Simulation summary

formula & space group & system & method & D(E) averaged from about 0.4 eV below to about 0.4 eV above E$_{F}$ [states/eV per atom] \\
\hline
C16 Al$_{2}$Cu & - & point defect Ta$_{Cu}$, Ta doping level: 25% & LAK & 0.350 \\
Zr$_{4}$O & Pm$\bar{3}$m & - & AM05 & 0.850 \\